Computed values

## Ru(0001) surface with a monolayer of hydrogen adsorbed at fcc hollow sites, Si atom (in I3Si; bonded to 3 I, and to Ru of the surface) of reacted SiI4 (split into I3Si (on Ru) and I (on Ru)), coverage = 0.99/nm2
r2SCAN+rVV10 results
remark: other products may be lower
minimum Si–I bond length: 2.50 Å
maximum Si–I bond length: 2.51 Å
silicon–ruthenium bond distance to the surface: 2.41 Å
vertical position with respect to the top non-H surface atom prior to adsorption: 2.7 Å